reaction Ru(C2H5)Cp(CO)2* → Ru(C2H4)Cp(CO)2* + H* on Ru(10-11) by harmonic transition-state theory on r2SCAN+rVV10//rev-vdW-DF2 (remark: the same calculation in rev-vdW-DF2 missed its lab check on barriers; a ligand is bound by another atom than usual) -> log10 of the backward rate constant in s⁻¹ (300 °C, per site at unit coverages) -10.2
Al(CH3)Br2* fragmentation step giving AlBr2* + CH3* on an Mo(110) slab by harmonic transition-state theory on rev-vdW-DF2 (remark: this method missed its lab check on barriers; a lower path, on which other bonds change too, may exist; only an estimate, as no saddle converged; a reactant or product has no intact minimum) -> log10 of the backward rate constant in s⁻¹ (300 °C, per site at unit coverages) -10.2
the reaction TiBr4* + SiCl3* → TiBr3* + SiBrCl3* on Si-terminated C49-TiSi2(021) (axes a < c < b) by harmonic transition-state theory on rev-vdW-DF2 (remark: this method missed its lab check on barriers; the surface itself rearranges; the path may rise further; only an estimate, as no saddle converged; further bonds break past the saddle) -> log10 of the backward rate constant in s⁻¹ (300 °C, per site at unit coverages) 11.7
the reaction PF3* → PF2* + F* on Si-terminated tetragonal MoSi2(112) by harmonic transition-state theory on RPBE//rev-vdW-DF2 -> log10 of the backward rate constant in s⁻¹ (300 °C, per site at unit coverages) -2.7, log10 of the reaction probability per collision from the gas (300 °C) -7.9
Langmuir–Hinshelwood step Al(CH3)3Cl* + Rh(CO)2* → Al(CH3)2Cl* + Rh(CH3)(CO)2* on Rh(111) by harmonic transition-state theory on r2SCAN+rVV10//rev-vdW-DF2 (remark: the same calculation in rev-vdW-DF2 missed its lab check on barriers; the barrier may be too low, as DFT didn't follow the whole path; only an estimate, as no saddle converged; the slab's lower magnetic state isn't used) -> log10 of the backward rate constant in s⁻¹ (300 °C, per site at unit coverages) -0.9